Computed values

Q: What does B3LYP, of the electrons alone, at long wavelengths give for ordered Mg₀.₅Zn₀.₅O (P3m1)?
A: The birefringence is 0.003 and the refractive index is 1.785.

Q: What does a photodiode's simulation (drift-diffusion, with HSE06's gap and carriers and r2SCAN+rVV10's spectrum) give for SrYAgS₃ (C2/m) (remark: for evenly absorbed light, since the calculation absorbs none)?
A: The photodiode bandwidth is 2.71 GHz and the saturation current density is 666.7 A/cm².